Calculated properties

Formula, Case, Functional, Result
the reactant complex of the gas-phase protolysis Ni(tmeda)Cl2 + HCOOH → Ni(tmeda)(HCOO)Cl + HCl, triplet; tmeda: tetramethylethylenediamine, ωB97X-D3(BJ), Ni-Cl internuclear distance for the bond broken in going from reactants to products 2.30 angstrom; bond order (Mayer) of the Ni–Cl bond broken on going from reactants to products 0.64; H-O internuclear distance for the bond broken in going from reactants to products 1.00 angstrom; bond order (Mayer) of the H–O bond broken on going from reactants to products 0.85; Ni-O bond distance (bond that forms during the reaction) 2.26 angstrom; Mayer bond order for the nickel–oxygen bond established in the course of the reaction 0.21
gaseous NiCl(OH)⁺, "quartet, cation of: chloro(hydroxo)nickel", ωB97X-D3(BJ), internuclear separation R(Ni–Cl) 2.046 angstrom; internuclear separation R(Ni–O) 1.683 angstrom; bond angle ∠(Cl–Ni–O) 168 deg
gas-phase ligand exchange Ni(CH2CHCH2)Cp + Al(CH3)2Cl → NiCpCl + Al(CH2CHCH2)(CH3)2, -, ωB97X-D3(BJ), "length of the newly formed Ni–Cl bond in the first product 2.10 angstrom; Mayer bond order of the first product's new nickel–chlorine bond 1.02; Hirshfeld partial charge on the Ni atom of the first product 0.26 e; length of the new aluminum–carbon bond in the second reaction product 2.00 angstrom; Al-C Mayer BO (bond formed, product 2) 1.48; Hirshfeld charge of the aluminum atom in the second product 0.49 e"
pre-reactive complex for the protonolysis reaction NiCl2 + N2H4 → Ni(NH2NH)Cl + HCl in the gas phase, triplet, ωB97X-D3(BJ), Ni-Cl internuclear distance for the bond broken in going from reactants to products 2.14 angstrom; bond order (Mayer) of the Ni–Cl bond broken on going from reactants to products 0.93; H-N internuclear distance for the bond broken in going from reactants to products 1.02 angstrom; bond order (Mayer) of the H–N bond broken on going from reactants to products 0.97; Ni-N bond distance (bond that forms during the reaction) 2.04 angstrom; Mayer bond order for the nickel–nitrogen bond established in the course of the reaction 0.50